compound; space group; system; theory; remark; result
(La, Al) co-substituted perovskite BaTiO3 (1 La on Ba sites and 1 Al on Ti sites per 8 formula units); -; one quasi-random cell, stress-free, space group R3m; r²SCAN+rVV10; not checked against measurements; "mean bond length of Ba 2.815 Å; shortest bond of Ba 2.751 Å; effective coordination number of Ba 11.9; largest displacement of Ba from its ideal site 0.07 Å; mean bond length of La 2.701 Å; shortest bond of La 2.567 Å"
corundum-type gallia; -; sulfur substituting for oxygen, neutral, 1e20 defects/cm³, averaged over directions; PBEsol (partly with r²SCAN force constants) + T-matrix and Boltzmann transport; the same calculation in r2SCAN missed its lab check; "lattice thermal conductivity at 300 K (free paths limited by boundaries to 20 nm) 5.24 W/(m K); lattice thermal conductivity at 300 K (free paths limited by boundaries to 100 nm) 7.89 W/(m K); lattice thermal conductivity at 300 K (free paths limited by boundaries to 1000 nm) 11.5 W/(m K)"
BN; F-43m; S on N's site next to a vacancy of N, charge +1, spin 1/2, about Cs symmetry, nucleus: N with 4 B at 1.55 to 1.58 Å, 3.14 Å from the atom with the most spin, mean of 2 alike; HSE06 hybrid DFT; a lower, rearranged state exists; "isotropic ¹⁴N hyperfine coupling a 11.0 MHz; axial ¹⁴N hyperfine coupling b (A∥ = a + 2b) 0.99 MHz; net spin on the atom (in its Voronoi cell) 0.016 electrons; net s spin on the atom (in its PAW sphere) 0.003 electrons; net p spin on the atom (in its PAW sphere) 0.010 electrons"
wurtzite beryllia; P63mc; indium interstitial defect, in the lowest form on its migration path; DFT (PBEsol); "a rival form or path lies close; not checked against measurements"; "lowest principal value of the elastic dipole (positive if it expands the crystal) (charge +1, Fermi level at the valence band top) 28.4 eV; middle principal value of the elastic dipole (positive if it expands the crystal) (charge +1, Fermi level at the valence band top) 32.0 eV; highest principal value of the elastic dipole (positive if it expands the crystal) (charge +1, Fermi level at the valence band top) 46.5 eV"